SrCaPd2Ag2 (space group Imm2)
functional: AM05
remark: doubtful: it includes the strain energy of another functional's geometry
ΔH_mix relative to CaPdAg (Imma) and SrPdAg (Imma): 4.001 meV/atom